| compound | case | theory | remark | result |
|---|---|---|---|---|
| adlayer of Cp on Al-terminated θ-CuAl2(001) | slab area 1.83 × 10⁻¹⁴ cm² per cell | rev-vdW-DF2 | not checked against measurements; the surface itself rearranges | mean formation energy per adsorbate (4.4 per nm², against CH4(g) and H2(g)) 5.50 eV; mean formation energy per adsorbate (4.9 per nm², against CH4(g) and H2(g)) 5.71 eV; mean formation energy per adsorbate (5.5 per nm², against CH4(g) and H2(g)) 5.98 eV |
| Co (0001), bare | reaction Hf(NMe2)4 → Hf(NMe2)3* + NMe2* (Hf(NMe2)4 = tetrakis(dimethylamido)hafnium) at a full inhibitor layer of acetylacetone (enol) (bound by Hacac → C5H7O2* + ½ H2; 2.7 per nm²), less one molecule per cell,, 1.47 nm² of surface per supercell | r2SCAN+rVV10 | an unconfirmed saddle; the inhibitors move aside, over an unknown barrier | Bader charge of the reacting Hf atom at the transition state 2.44 e; Bader charge of the reacting N atom at the transition state -1.12 e |